| compound | case | theory | remark | E$_{B}$(Hf 4f7/2) (adsorbate-free surface E$_{vac}$ = 0, calibrated to one experimental line) [eV] |
|---|---|---|---|---|
| surface-hydroxylated m-HfO$_{2}$(-111) (2.3 OH_t and 2.3 OH_br per nm²) | surface Hf atom (bonded to 6 O, and to N of the adsorbate; 1.4 Å below the adsorbate-free surface's top heavy atom; one of 2 alike) beside reacted W(NtBu)2(NMe2)2 (turned into C12H31N4OW (with OH from the slab, on Hf and O)), areal coverage of 0.57 per square nanometer | HSE06 ΔSCF on r²SCAN+rVV10 geometries | its lab check passed, but had no case like this; its calibration, in a metal, may not carry over; other products may be lower; less sure for a transition metal in a compound | 21.38 |